Computed values

2H-MoSe2 (P63/mmc), sodium-for-molybdenum substitution / DFT-HSE06 (remark: this charge state isn't settled) / r_min(Na–Se), charge state q = -5 2.65 Å / Δr(Na) from the lattice site, q = -5 0.02 Å